Simulation summary

monoclinic Li2ScMnSe4 [P2/m], Vac_Mn (q = 0), relative to the pure elements, supercell of 32 atoms by HSE06 (remark: doubtful: it includes the strain energy of another functional's geometry) → formation energy E_f 4.0 eV
tetragonal Zr4RuRh [P4/mmm], (101) slab, 9.4 Å thick layer by HSE06 (remark: doubtful: it includes the strain energy of another functional's geometry) → surface energy 2.1 J m-2
orthorhombic GeSi6C [Amm2], Bi_Ge, 1 of 4 replaced by SCAN+rVV10 → electronic density of states near the Fermi level (within about 0.4 eV) 0.116 states/eV per atom
monoclinic MgAu2F8 [C2/m] by LDA (remark: doubtful) → electron effective mass m* 1.22 mₑ
tetragonal Mg2HfIn [P4/mmm], In_i (q = 0), simulation box of 32 atoms by r2SCAN → largest host-atom relaxation distance 2.294 angstrom
triclinic Sc3PTe [P-1], Vac_Sc (q = 0) (site 1 of 3), simulation box of 30 atoms by r2SCAN → electronic density of states near the Fermi level (within about 0.4 eV) 0.709 states/eV per atom
orthorhombic Ca2SnS4 [Ama2] by DD-r²SCANH+SOC → calculated largest spacing between adjacent energy levels near the Fermi level 4.290 eV, calculated energy of the lowest unoccupied state relative to the highest occupied state 4.290 eV; vs experiment: Ca2SnS4 (orthorhombic): band gap = 2.32 eV
TaNb2Co9 [R-3m] by HSE06 → electronic density of states near the Fermi level (within about 0.4 eV) 0.429 states/eV per atom